| Compound | Space group | Case | Functional | Cell volume per atom [Å3/atom] |
|---|---|---|---|---|
| TiWN₂ (titanium tungsten nitride) | P6̄m2 | under 7.5 GPa pressure | DFT-PBEsol | 9.4 |